Simulation summary

According to transition-state theory on r²SCAN+rVV10, the reaction [C6H5S]* + HfCp(NMe2)3 → NMe2* + [C6H5S]Hf(C5H5)(NMe2)2* (HfCp(NMe2)3 = (cyclopentadienyl)tris(dimethylamido)hafnium) at a full inhibitor layer of benzenethiol (bound by PhSH → C6H5S* + ½ H2; 1.9 per nm²) on clean Ru(0001) surface (at a gas pressure of 10 Pa, in a 1.57 nm² simulation cell) (remark: not checked against measurements; an unconfirmed saddle; with estimated vibrations) has a log10 of the prefactor of the reaction from the adsorbed state in s⁻¹ at 250 °C of 8.4 and a log k (base 10, k in s⁻¹) for the surface reaction from the adsorbed state at 250 °C of -10.2.

At the transition-state theory on rev-vdW-DF2//r²SCAN+rVV10 level, trichloro(cyclopentadienyl)hafnium adsorbed on a full inhibitor layer of butanethiol (bound by BuSH → C4H9S* + ½ H2; 6.1 per nm²) on clean W(110) surface (at a gas pressure of 10 Pa, in a 1.48 nm² simulation cell) (remark: not checked against measurements; with estimated vibrations) shows a base-10 logarithm of the equilibrium fractional coverage of the intact adsorbate at 250 °C, without reactions of -12.0.

At the r²SCAN+rVV10 level, the reaction [C6H5N]H* + AlHMe2 → [C6H5N]AlHMe* + CH4 (AlHMe2 = hydridodimethylaluminium) at a full inhibitor layer of aniline (bound by aniline → C6H6N* + ½ H2; 4.5 per nm²) on bare TiN(100) (1.78 nm² cell) (remark: not checked against measurements; the top may be a constrained point on the way into the layer) shows a transition-state energy relative to the separated reactants of 0.44 eV.

At the transition-state theory on rev-vdW-DF2//r²SCAN+rVV10 level, the reaction O-[C3H9Si]* + Hf(NMe2)4 → O-Hf(NMe2)3* + [C3H9Si]NMe2 (Hf(NMe2)4 = tetrakis(dimethylamido)hafnium) at a full inhibitor layer of (dimethylamino)trimethylsilane (bound by SiMe3(NMe2) + H* → SiC3H9* + C2H7N; 2.5 per nm²), less one molecule per cell, on amorphous Si₂N₂O (1.7 NH₂/nm², 3.4 OH/nm², 3.4 NH/nm²) (at a gas pressure of 10 Pa, in a 1.18 nm² simulation cell) (remark: not checked against measurements; from a constrained structure, not a true saddle; its edge-sharing tetrahedra may be unusually reactive; one patch of a glass that a learned potential made; the slab has a lower form; with estimated vibrations) shows a log k (base 10, k in s⁻¹) for the surface reaction from the adsorbed state at 250 °C of -17.0.

According to transition-state theory on r²SCAN+rVV10, bis(ethylcyclopentadienyl)ruthenium adsorbed on a full inhibitor layer of pyridine (bound by pyridine → pyridine*; 1.9 per nm²), less one molecule per cell, on amorphous RuO₂ film on Ru(0001) bearing 3.8 OH/nm² (model of the native oxide on Ru) (at a gas pressure of 10 Pa, in a 1.57 nm² simulation cell) (remark: not checked against measurements; one patch of a glass that a learned potential made; with estimated vibrations) has a base-10 logarithm of the equilibrium fractional coverage of the intact adsorbate at 250 °C, without reactions of -1.5.

According to rev-vdW-DF2//r²SCAN+rVV10, the reaction [C8H17O3P]H* + HfCp(NMe2)3 → [C8H17O3P]Hf(C5H5)(NMe2)2* + HNMe2 (HfCp(NMe2)3 = (cyclopentadienyl)tris(dimethylamido)hafnium) at a full inhibitor layer of octylphosphonic acid (bound by OctPO3H2 + OH* → PC8H17O3* + H* + H2O; 5.0 per nm²) on OH-terminated amorphous HfO₂ (6.7 OH nm⁻²) (1.19 nm² supercell) (remark: not checked against measurements; from a constrained structure, not a true saddle; one patch of a glass that a learned potential made; the reference layer relaxed to a lower form) has a transition-state energy relative to the separated reactants of 7.65 eV and a surface reaction barrier starting from the adsorbed state of 8.22 eV.

According to rev-vdW-DF2//r²SCAN+rVV10, the reaction Ru(acac)(CO)2* + H2 → RuH(CO)2* + Hacac on amorphous Ta2O5 with 4.7 OH per nm², carrying the product of O-H* + Ru(acac)2(CO)2 → O-Ru(acac)(CO)2* + Hacac (1.27 nm² supercell) (remark: not checked against measurements; one patch of a glass that a learned potential made; the precursor's own reaction is doubtful; the reference surface relaxed to a lower form; the slab has a lower form) has an adsorbed-product state energy with respect to the isolated reactants of 0.31 eV, a reaction energy from the separated reactants to the separated products of 0.89 eV and a desorption energy E_des of the gas-phase product of 0.58 eV.

According to rev-vdW-DF2//r²SCAN+rVV10, the reaction C4H7O* → C3H7* + CO* at a full inhibitor layer of butanal (bound by butanal → C4H7O* + ½ H2; 6.1 per nm²) on bare Co(0001) (1.47 nm² cell) (remark: r2SCAN+rVV10 missed its lab check on layers' densities and losses) has a barrier height of 1.12 eV.

According to optB88-vdW//r²SCAN+rVV10, the reaction HfCp2Me2 → Hf(C5H5)2Me* + Me* (HfCp2Me2 = bis(cyclopentadienyl)dimethylhafnium) on clean Mo(110) surface (1.12 nm² supercell) (remark: r2SCAN+rVV10 missed its lab check on barriers; a higher saddle may lie on the way; a lower path may exist; other bonds change too) has a transition-state energy relative to the separated reactants of -1.63 eV and a max ΔE‡ from a minimum on the path of 0.14 eV.

At the r²SCAN+rVV10 level, the reaction O-H* + Ru(PhEt)(Et-chd) → O-Ru(Et-chd)(PhEt·H)* (Ru(PhEt)(Et-chd) = (1-ethyl-1,4-cyclohexadiene)(ethylbenzene)ruthenium) on OH-terminated amorphous InGaZnO₄ (6.9 OH nm⁻²) (1.16 nm² supercell) (remark: this method missed its lab check on barriers; a higher saddle may lie on the way; a lower path may exist; an unconfirmed saddle; crowded by its periodic images; one patch of a glass that a learned potential made; the slab has a lower form) shows a surface reaction barrier starting from the adsorbed state of 1.33 eV and a transition-state energy relative to the separated reactants of 0.07 eV.

At the transition-state theory on HSE06-D3(BJ)//r²SCAN+rVV10 level, the reaction HfCp(NMe2)3 → Hf(C5H5)(NMe2)2* + NMe2* (HfCp(NMe2)3 = (cyclopentadienyl)tris(dimethylamido)hafnium) on OH-terminated wurtzite ZnO(0001) with a bridging hydroxyl density of 5.6 nm⁻² (at a gas pressure of 10 Pa, in a 1.08 nm² simulation cell) (remark: r2SCAN+rVV10 missed its lab check on sticking probabilities; a lower, reacted state exists; includes a rearrangement of the surface; the adsorbed molecule has a nearly broken bond; the polar slab has an unscreened field; the saddle may be that of another motion; with estimated vibrations) shows a log k (base 10, k in s⁻¹) for the surface reaction from the adsorbed state at 250 °C of 5.5.

At the transition-state theory on r²SCAN+rVV10 level, the reaction O-H* + Ir(MeCp)(chd) → O-Ir(chd)* + MeCpH (Ir(MeCp)(chd) = (1,3-cyclohexadiene)(methylcyclopentadienyl)iridium) on methylated a-SiO₂ representing SiOCH, with surface densities of 2.8 nm⁻² for Si-CH₃ and 1.4 nm⁻² for OH (at a gas pressure of 10 Pa, in a 1.45 nm² simulation cell) (remark: this method missed its lab check on sticking probabilities; one patch of a glass that a learned potential made; the slab may have a lower form) shows an E_a(from adsorbed state, 250 °C) in the Arrhenius rate law of 1.43 eV, a log10 of the prefactor of the reaction from the adsorbed state in s⁻¹ at 250 °C of 12.7, a log k (base 10, k in s⁻¹) for the surface reaction from the adsorbed state at 250 °C of -1.1, a decadic logarithm of the reverse reaction rate constant, k in s⁻¹, at 250 °C of 7.4 and a lg of the reactive collision probability at the surface at 250 °C of -13.3.

At the transition-state theory on r²SCAN+rVV10 level, HfCl4 adsorbed on a full inhibitor layer of butyltrihydroxysilane (bound by Si(nBu)(OH)3 → SiC4H11O3* + ½ H2; 5.4 per nm²) on clean Cu(111) surface (at a gas pressure of 10 Pa, in a 1.48 nm² simulation cell) (remark: not checked against measurements; the reference layer relaxed to a lower form; with estimated vibrations) shows a base-10 logarithm of the equilibrium fractional coverage of the intact adsorbate at 250 °C, without reactions of -10.4.

At the rev-vdW-DF2//r²SCAN+rVV10 level, the reaction C4H7O2* + H2O → nPrCOOH + OH* at a full inhibitor layer of butanoic acid (bound by nPrCOOH + NH2* → C4H7O2* + NH3; 4.3 per nm²) on amorphous Si₃N₄ with surface densities of 4.3 NH₂ and 4.3 NH per nm² (1.16 nm² supercell) (remark: r2SCAN+rVV10 missed its lab check on layers' densities and losses; a higher saddle may lie on the way; a lower path may exist; an unconfirmed saddle; its edge-sharing tetrahedra may be unusually reactive; one patch of a glass that a learned potential made; the slab has a lower form) shows a surface reaction barrier starting from the adsorbed state of 0.86 eV and a transition-state energy relative to the separated reactants of 0.26 eV.

According to ωB97M-V//r²SCAN+rVV10, the reaction [C2H3O2]* + MoO2Cl2 → Cl* + [C2H3O2]MoO2Cl* at a full inhibitor layer of acetic acid (bound by AcOH + OH* → C2H3O2* + H2O; 4.1 per nm²) on amorphous MoO3 with 4.1 OH per nm² (a model of molybdenum's native oxide) (1.46 nm² cell) (remark: not checked against measurements; a structure isn't fully relaxed; from a constrained structure, not a true saddle; one patch of a glass that a learned potential made; the reference layer relaxed to a lower form) has a transition-state energy relative to the separated reactants of -0.06 eV and a surface reaction barrier starting from the adsorbed state of 0.69 eV.

At the transition-state theory on rev-vdW-DF2//r²SCAN+rVV10 level, the reaction MoCl5 → MoCl4* + Cl* (opening one of the surface's Si-Si bonds) on Si(100)-(2×1) with two Cl per dimer, one on each dimer atom (at a gas pressure of 10 Pa, in a 1.18 nm² simulation cell) (remark: this method missed its lab check on sticking probabilities; a spin crossing wasn't calculated; an upper limit; the path runs on past a lower product; the product can fall back, so it assumes a further step that takes 1 s; with estimated vibrations) shows a log10 of the net turnover frequency in s⁻¹ at 150 °C, neglecting competing reactions of -24.1, a log10 of the net turnover frequency in s⁻¹ at 250 °C, neglecting competing reactions of -21.9, a log10 of the net turnover frequency in s⁻¹ at 350 °C, neglecting competing reactions of -20.4 and a log10 of the net turnover frequency in s⁻¹ at 450 °C, neglecting competing reactions of -19.4.

At the rev-vdW-DF2//r²SCAN+rVV10 level, the reaction C5H4N* + H2O → pyridine + OH* at a full inhibitor layer of pyridine (bound by pyridine → C5H4N* + H*; 3.8 per nm²) on clean TiSi₂(001) with the C54 structure (1.57 nm² supercell) (remark: r2SCAN+rVV10 missed its lab check on layers' densities and losses; the slab has a lower form) shows a surface reaction barrier starting from the adsorbed state of 0.74 eV and a transition-state energy relative to the separated reactants of 0.34 eV.

At the transition-state theory on rev-vdW-DF2//r²SCAN+rVV10 level, the reaction Ru(acac)2(CO)2 → Ru(acac)(CO)2* + acac* (Ru(acac)2(CO)2 = bis(acetylacetonato)dicarbonylruthenium) on Co native oxide surface model: wurtzite CoO(0001), 5.7 OH/nm², all bridging (at a gas pressure of 10 Pa, in a 1.40 nm² simulation cell) (remark: this method missed its lab check on sticking probabilities; a lower path may exist; a lower, reacted state exists; this method nearly closes the oxide's gap) shows an E_a(from adsorbed state, 250 °C) in the Arrhenius rate law of 1.27 eV, a log k (base 10, k in s⁻¹) for the surface reaction from the adsorbed state at 250 °C of -0.6, a decadic logarithm of the reverse reaction rate constant, k in s⁻¹, at 250 °C of -1.9 and a lg(r_f / s⁻¹) per site, reverse reaction excluded, T = 250 °C of -8.9.